DFT results

Task: estimate the ωB97M-V//ωB97X-D3(BJ) result for the reactant complex of the gas-phase ligand exchange ScCp2Cl + Al(CH3)3 → Sc(CH3)CpCl + Al(CH3)2Cp (S = 0) (remark: not checked against measurements).
Answer: enthalpy at 298 K relative to the separated reactants -112.9 kJ/mol

Task: estimate the PBEsol + harmonic transition-state theory on rescaled r2SCAN geometries and vibrations result for an additional N atom in a-Ir45Ta55 (average over simulation cells, without tunneling correction) (remark: not checked against measurements; for H in metallic glasses such barriers are mostly above the measured ones; a learned potential made the glass; may be off by several orders of magnitude).
Answer: log10 of the diffusivity in m²/s (25 °C) -55.5, log10 of the diffusivity in m²/s (100 °C) -45.7 and log10 of the diffusivity in m²/s (400 °C) -28.2